DFT-r2SCAN predicts that AgAu4InSn2 (Pmm2, orthorhombic) (remark: doubtful: it relaxed to a cell whose proportions differ from the given one's by over 8%) has a cell volume per atom of 21.0 Å³ per atom.